The complex formed by a substitutional zirconium impurity at the scandium site and a vacant oxygen site in C-type scandium sesquioxide (charge +1, on the Sc site with 6 O at 2.08 to 2.16 Å, atom: Sc with 5 O at 2.06 to 2.14 Å, 2.1 Å from the defect) was studied in HSE06 ΔSCF on r2SCAN geometries (remark: such values missed their lab check, which had only other elements), where its scandium 2p core-electron binding energy minus its value at the same site in the defect-free lattice equals -0.64 eV and its Sc 2p XPS chemical shift vs. the mean of all scandium sites in the defect-free crystal equals -0.67 eV.